Simulation summary

## Bi1 In2 P1 [P-4m2, tetragonal]
DFT-LDA results
remark: doubtful: it includes the strain energy of another functional's geometry
excess enthalpy over a mechanical mixture of F-43m InP and F-43m InBi: 73.46 meV/atom